First-principles data

Crystal & Case & Method & Remark & Result \\
\hline
film of TaN(10$\bar{1}$1) (P$\bar{6}$m2) on chalcopyrite CaGeN$_2$(110) & - & r²SCAN+rVV10 & - & shortest nearest-neighbour distance across the interface 1.97 angstrom; interface dipole Δ 1.66 eV \\
CdI2 on PtSe2 & - & r²SCAN+rVV10 with HSE06 band edges & - & conduction band offset of CdI$_2$ with respect to PtSe$_2$ 0.515 eV \\
film of cubic ZnGa$_2$O$_4$(100) on orthorhombic BaTiO$_3$(100) & - & r²SCAN+rVV10 & - & ideal work of separation 1.89 J/m^2; shortest nearest-neighbour distance across the interface 1.84 angstrom; interface dipole Δ -0.05 eV \\
Y$_3$Si$_5$(0001)/Si(111) contact with Sb dopant atoms on interfacial Si sites & 1.3×10¹⁴ per cm² & r2SCAN & a lone dopant may differ; an idealized interface; this method failed its lab check & ΔE vs. main interface site (Si site, Si interior) 0.72 eV; relative energy ΔE (Si site, Si atomic layer 6, main interface site = 0) 0.70 eV; E$_{rel}$ (substitutional, Si atomic layer 3, main interface site = 0) 0.69 eV; site energy when replacing a host atom in the second silicon atomic layer, with the main interface site taken as zero 0.52 eV; interstitial site energy at the interface, referenced to the main interface site 0.24 eV; relative energy when substituting for Si in the first Si atomic layer (main interface site = 0) 0.00 eV \\